First-principles data

Task: estimate the scalar-relativistic r2SCAN result for a pair of neutral Sc and Ir atoms in vacuum (lowest-lying electronic state obtained).
Answer: energy of the HOMO with the atoms 1.3 Å apart -3.49 eV, energy of the HOMO with the atoms 1.4 Å apart -3.60 eV, energy of the HOMO with the atoms 1.5 Å apart -3.78 eV, energy of the HOMO with the atoms 1.6 Å apart -4.00 eV and energy of the HOMO with the atoms 1.8 Å apart -4.50 eV

Q: What does scalar-relativistic r2SCAN give for an isolated pair of neutral K and Kr atoms (lowest electronic state found)?
A: The energy of the HOMO with the atoms 0.6 Å apart is -4.49 eV, the energy of the HOMO with the atoms 0.7 Å apart is -4.35 eV, the energy of the HOMO with the atoms 0.8 Å apart is -2.89 eV, the energy of the HOMO with the atoms 0.9 Å apart is -1.90 eV, the energy of the HOMO with the atoms 1 Å apart is -3.03 eV and the energy of the HOMO with the atoms 1.1 Å apart is -2.33 eV.

Q: What does scalar-relativistic r2SCAN give for a pair of neutral Ca and Sr atoms in vacuum (lowest-lying electronic state obtained)?
A: The energy of the HOMO with the atoms 0.6 Å apart is -3.37 eV, the energy of the HOMO with the atoms 0.7 Å apart is -3.26 eV, the energy of the HOMO with the atoms 0.8 Å apart is -3.54 eV, the energy of the HOMO with the atoms 0.9 Å apart is -4.40 eV, the energy of the HOMO with the atoms 1 Å apart is -3.91 eV and the energy of the HOMO with the atoms 1.1 Å apart is -3.59 eV.

Q: What does scalar-relativistic r2SCAN give for an isolated pair of neutral Ni and Hg atoms (lowest electronic state found)?
A: The energy of the HOMO with the atoms 1.4 Å apart is -4.20 eV, the energy of the HOMO with the atoms 1.5 Å apart is -4.14 eV, the energy of the HOMO with the atoms 1.6 Å apart is -4.01 eV, the energy of the HOMO with the atoms 1.8 Å apart is -3.77 eV, the energy of the HOMO with the atoms 2 Å apart is -4.41 eV and the energy of the HOMO with the atoms 2.2 Å apart is -4.31 eV.

Q: What does scalar-relativistic r2SCAN give for a pair of neutral Ti and Au atoms in vacuum (lowest-lying electronic state obtained)?
A: The energy of the HOMO with the atoms 1.3 Å apart is -3.73 eV, the energy of the HOMO with the atoms 1.4 Å apart is -3.66 eV, the energy of the HOMO with the atoms 1.5 Å apart is -3.45 eV, the energy of the HOMO with the atoms 1.6 Å apart is -2.66 eV, the energy of the HOMO with the atoms 1.8 Å apart is -3.28 eV and the energy of the HOMO with the atoms 2 Å apart is -3.62 eV.

Q: What does scalar-relativistic r2SCAN give for an isolated pair of neutral Ne and Sr atoms (lowest electronic state found)?
A: The energy of the HOMO with the atoms 1.1 Å apart is -3.35 eV, the energy of the HOMO with the atoms 1.2 Å apart is -3.33 eV, the energy of the HOMO with the atoms 1.3 Å apart is -3.30 eV, the energy of the HOMO with the atoms 1.4 Å apart is -3.28 eV, the energy of the HOMO with the atoms 1.5 Å apart is -3.27 eV and the energy of the HOMO with the atoms 1.6 Å apart is -3.27 eV.

Q: What does scalar-relativistic r2SCAN give for a pair of neutral Nb and La atoms in vacuum (lowest-lying electronic state obtained)?
A: The energy of the HOMO with the atoms 0.8 Å apart is -4.17 eV, the energy of the HOMO with the atoms 0.9 Å apart is -3.81 eV, the energy of the HOMO with the atoms 1 Å apart is -3.90 eV, the energy of the HOMO with the atoms 1.1 Å apart is -4.65 eV, the energy of the HOMO with the atoms 1.2 Å apart is -4.28 eV and the energy of the HOMO with the atoms 1.3 Å apart is -3.85 eV.

Task: estimate the scalar-relativistic r2SCAN result for a pair of neutral Ca and Rh atoms in vacuum (lowest-lying electronic state obtained).
Answer: energy of the HOMO with the atoms 2 Å apart -3.40 eV

Q: What does scalar-relativistic r2SCAN give for an isolated pair of neutral Si and Rb atoms (lowest electronic state found)?
A: The energy of the HOMO with the atoms 0.5 Å apart is -3.16 eV, the energy of the HOMO with the atoms 0.6 Å apart is -3.53 eV, the energy of the HOMO with the atoms 0.7 Å apart is -3.48 eV, the energy of the HOMO with the atoms 0.8 Å apart is -3.55 eV, the energy of the HOMO with the atoms 0.9 Å apart is -3.58 eV and the energy of the HOMO with the atoms 1 Å apart is -2.69 eV.

Task: estimate the scalar-relativistic r2SCAN result for a pair of neutral Mg and Al atoms in vacuum (lowest-lying electronic state obtained).
Answer: energy of the HOMO with the atoms 0.35 Å apart -5.25 eV, energy of the HOMO with the atoms 0.4 Å apart -5.61 eV, energy of the HOMO with the atoms 0.45 Å apart -5.94 eV, energy of the HOMO with the atoms 0.5 Å apart -6.37 eV, energy of the HOMO with the atoms 0.6 Å apart -4.92 eV and energy of the HOMO with the atoms 0.7 Å apart -4.81 eV

Task: estimate the scalar-relativistic r2SCAN result for a pair of neutral Cd and Hg atoms in vacuum (lowest-lying electronic state obtained).
Answer: energy of the HOMO with the atoms 2.6 Å apart -5.07 eV, energy of the HOMO with the atoms 2.8 Å apart -5.22 eV and energy of the HOMO with the atoms 3 Å apart -5.36 eV

Task: estimate the scalar-relativistic r2SCAN result for an isolated pair of neutral Li and Zn atoms (lowest electronic state found).
Answer: energy of the HOMO with the atoms 0.3 Å apart -5.46 eV, energy of the HOMO with the atoms 0.35 Å apart -5.40 eV, energy of the HOMO with the atoms 0.4 Å apart -5.33 eV, energy of the HOMO with the atoms 0.45 Å apart -5.23 eV, energy of the HOMO with the atoms 0.5 Å apart -5.10 eV and energy of the HOMO with the atoms 0.6 Å apart -4.57 eV

Task: estimate the scalar-relativistic r2SCAN result for a pair of neutral O and Ne atoms in vacuum (lowest-lying electronic state obtained).
Answer: energy of the HOMO with the atoms 1.3 Å apart -6.84 eV, energy of the HOMO with the atoms 1.4 Å apart -7.19 eV, energy of the HOMO with the atoms 1.5 Å apart -6.87 eV, energy of the HOMO with the atoms 1.6 Å apart -7.10 eV, energy of the HOMO with the atoms 1.8 Å apart -7.45 eV and energy of the HOMO with the atoms 2 Å apart -7.66 eV

Task: estimate the scalar-relativistic r2SCAN result for a pair of neutral Na and Nb atoms in vacuum (lowest-lying electronic state obtained).
Answer: energy of the HOMO with the atoms 0.5 Å apart -3.39 eV, energy of the HOMO with the atoms 0.6 Å apart -4.18 eV, energy of the HOMO with the atoms 0.7 Å apart -4.37 eV, energy of the HOMO with the atoms 0.8 Å apart -4.48 eV, energy of the HOMO with the atoms 0.9 Å apart -4.60 eV and energy of the HOMO with the atoms 1 Å apart -3.94 eV

Q: What does scalar-relativistic r2SCAN give for an isolated pair of neutral I and Pt atoms (lowest electronic state found)?
A: The energy of the HOMO with the atoms 1.5 Å apart is -5.14 eV, the energy of the HOMO with the atoms 1.6 Å apart is -5.10 eV, the energy of the HOMO with the atoms 1.8 Å apart is -5.17 eV, the energy of the HOMO with the atoms 2 Å apart is -5.35 eV and the energy of the HOMO with the atoms 2.2 Å apart is -5.55 eV.

Q: What does scalar-relativistic r2SCAN give for a pair of neutral C and Te atoms in vacuum (lowest-lying electronic state obtained)?
A: The energy of the HOMO with the atoms 0.15 Å apart is -1.49 eV, the energy of the HOMO with the atoms 0.2 Å apart is -4.43 eV, the energy of the HOMO with the atoms 0.25 Å apart is -4.90 eV, the energy of the HOMO with the atoms 0.3 Å apart is -4.51 eV, the energy of the HOMO with the atoms 0.35 Å apart is -3.36 eV and the energy of the HOMO with the atoms 0.4 Å apart is -1.62 eV.

Task: estimate the scalar-relativistic r2SCAN result for a pair of neutral V and Cs atoms in vacuum (lowest-lying electronic state obtained).
Answer: energy of the HOMO with the atoms 2.2 Å apart -2.47 eV, energy of the HOMO with the atoms 2.4 Å apart -2.29 eV, energy of the HOMO with the atoms 2.6 Å apart -2.03 eV and energy of the HOMO with the atoms 2.8 Å apart -1.84 eV

Task: estimate the scalar-relativistic r2SCAN result for a system of two uncharged Cs atoms in free space (lowest-lying electronic state obtained).
Answer: energy of the HOMO with the atoms 3.75 Å apart -2.43 eV and energy of the HOMO with the atoms 4 Å apart -2.40 eV

Task: estimate the scalar-relativistic r2SCAN result for a pair of neutral Ar and Sc atoms in vacuum (lowest-lying electronic state obtained).
Answer: energy of the HOMO with the atoms 1.8 Å apart -2.76 eV, energy of the HOMO with the atoms 2 Å apart -3.02 eV, energy of the HOMO with the atoms 2.2 Å apart -3.21 eV, energy of the HOMO with the atoms 2.4 Å apart -3.12 eV, energy of the HOMO with the atoms 2.6 Å apart -3.26 eV and energy of the HOMO with the atoms 2.8 Å apart -3.36 eV

Q: What does scalar-relativistic r2SCAN give for a pair of neutral Cl and Tc atoms in vacuum (lowest-lying electronic state obtained)?
A: The energy of the HOMO with the atoms 0.6 Å apart is -5.04 eV, the energy of the HOMO with the atoms 0.7 Å apart is -4.96 eV, the energy of the HOMO with the atoms 0.8 Å apart is -4.53 eV, the energy of the HOMO with the atoms 0.9 Å apart is -4.80 eV, the energy of the HOMO with the atoms 1 Å apart is -4.38 eV and the energy of the HOMO with the atoms 1.1 Å apart is -4.14 eV.

Q: What does scalar-relativistic r2SCAN give for an isolated pair of neutral F and As atoms (lowest electronic state found)?
A: The energy of the HOMO with the atoms 0.15 Å apart is -2.79 eV, the energy of the HOMO with the atoms 0.2 Å apart is -3.24 eV, the energy of the HOMO with the atoms 0.25 Å apart is -3.03 eV, the energy of the HOMO with the atoms 0.3 Å apart is -3.09 eV, the energy of the HOMO with the atoms 0.35 Å apart is -3.58 eV and the energy of the HOMO with the atoms 0.4 Å apart is -4.43 eV.

Q: What does scalar-relativistic r2SCAN give for a pair of neutral Cu and Xe atoms in vacuum (lowest-lying electronic state obtained)?
A: The energy of the HOMO with the atoms 2.2 Å apart is -3.91 eV, the energy of the HOMO with the atoms 2.4 Å apart is -4.11 eV and the energy of the HOMO with the atoms 2.6 Å apart is -4.32 eV.

Q: What does scalar-relativistic r2SCAN give for a pair of neutral B and Zn atoms in vacuum (lowest-lying electronic state obtained)?
A: The energy of the HOMO with the atoms 0.8 Å apart is -6.16 eV, the energy of the HOMO with the atoms 0.9 Å apart is -6.10 eV, the energy of the HOMO with the atoms 1 Å apart is -5.97 eV, the energy of the HOMO with the atoms 1.1 Å apart is -5.80 eV, the energy of the HOMO with the atoms 1.2 Å apart is -5.61 eV and the energy of the HOMO with the atoms 1.3 Å apart is -5.42 eV.

Q: What does scalar-relativistic r2SCAN give for a pair of neutral He and Hf atoms in vacuum (lowest-lying electronic state obtained)?
A: The energy of the HOMO with the atoms 0.35 Å apart is -4.15 eV, the energy of the HOMO with the atoms 0.4 Å apart is -3.78 eV, the energy of the HOMO with the atoms 0.45 Å apart is -4.46 eV, the energy of the HOMO with the atoms 0.5 Å apart is -4.61 eV, the energy of the HOMO with the atoms 0.6 Å apart is -4.82 eV and the energy of the HOMO with the atoms 0.7 Å apart is -4.77 eV.

Task: estimate the scalar-relativistic r2SCAN result for a pair of neutral Cr and Au atoms in vacuum (lowest-lying electronic state obtained).
Answer: energy of the HOMO with the atoms 0.3 Å apart -4.99 eV, energy of the HOMO with the atoms 0.35 Å apart -5.68 eV, energy of the HOMO with the atoms 0.4 Å apart -3.93 eV, energy of the HOMO with the atoms 0.45 Å apart -4.03 eV, energy of the HOMO with the atoms 0.5 Å apart -3.86 eV and energy of the HOMO with the atoms 0.6 Å apart -4.10 eV

Task: estimate the scalar-relativistic r2SCAN result for an isolated pair of neutral C and As atoms (lowest electronic state found).
Answer: energy of the HOMO with the atoms 0.4 Å apart -2.16 eV, energy of the HOMO with the atoms 0.45 Å apart -2.18 eV, energy of the HOMO with the atoms 0.5 Å apart -2.19 eV, energy of the HOMO with the atoms 0.6 Å apart -2.10 eV, energy of the HOMO with the atoms 0.7 Å apart -2.06 eV and energy of the HOMO with the atoms 0.8 Å apart -2.55 eV

Task: estimate the scalar-relativistic r2SCAN result for a pair of neutral Li and Cd atoms in vacuum (lowest-lying electronic state obtained).
Answer: energy of the HOMO with the atoms 0.35 Å apart -4.33 eV, energy of the HOMO with the atoms 0.4 Å apart -4.39 eV, energy of the HOMO with the atoms 0.45 Å apart -4.45 eV, energy of the HOMO with the atoms 0.5 Å apart -4.50 eV, energy of the HOMO with the atoms 0.6 Å apart -4.47 eV and energy of the HOMO with the atoms 0.7 Å apart -4.26 eV

Q: What does scalar-relativistic r2SCAN give for an isolated pair of neutral H atoms (lowest electronic state found)?
A: The energy of the HOMO with the atoms 0.05 Å apart is -16.38 eV, the energy of the HOMO with the atoms 0.07 Å apart is -16.24 eV, the energy of the HOMO with the atoms 0.1 Å apart is -16.00 eV, the energy of the HOMO with the atoms 0.125 Å apart is -15.77 eV, the energy of the HOMO with the atoms 0.15 Å apart is -15.53 eV and the energy of the HOMO with the atoms 0.2 Å apart is -15.02 eV.

Task: estimate the scalar-relativistic r2SCAN result for a pair of neutral S and Se atoms in vacuum (lowest-lying electronic state obtained).
Answer: energy of the HOMO with the atoms 1.8 Å apart -5.47 eV and energy of the HOMO with the atoms 2 Å apart -5.99 eV

Task: estimate the scalar-relativistic r2SCAN result for a pair of neutral Zr and Mo atoms in vacuum (lowest-lying electronic state obtained).
Answer: energy of the HOMO with the atoms 0.7 Å apart -3.68 eV, energy of the HOMO with the atoms 0.8 Å apart -3.94 eV, energy of the HOMO with the atoms 0.9 Å apart -4.61 eV, energy of the HOMO with the atoms 1 Å apart -6.18 eV, energy of the HOMO with the atoms 1.1 Å apart -5.67 eV and energy of the HOMO with the atoms 1.2 Å apart -4.87 eV

Task: estimate the scalar-relativistic r2SCAN result for a pair of neutral Br and La atoms in vacuum (lowest-lying electronic state obtained).
Answer: energy of the HOMO with the atoms 0.3 Å apart -3.88 eV, energy of the HOMO with the atoms 0.35 Å apart -3.26 eV, energy of the HOMO with the atoms 0.4 Å apart -3.00 eV, energy of the HOMO with the atoms 0.45 Å apart -3.15 eV, energy of the HOMO with the atoms 0.5 Å apart -4.25 eV and energy of the HOMO with the atoms 0.6 Å apart -3.10 eV

Q: What does scalar-relativistic r2SCAN give for a pair of neutral Zn and Ba atoms in vacuum (lowest-lying electronic state obtained)?
A: The energy of the HOMO with the atoms 0.3 Å apart is -2.81 eV, the energy of the HOMO with the atoms 0.35 Å apart is -2.97 eV, the energy of the HOMO with the atoms 0.4 Å apart is -2.29 eV, the energy of the HOMO with the atoms 0.45 Å apart is -3.44 eV, the energy of the HOMO with the atoms 0.5 Å apart is -4.10 eV and the energy of the HOMO with the atoms 0.6 Å apart is -3.02 eV.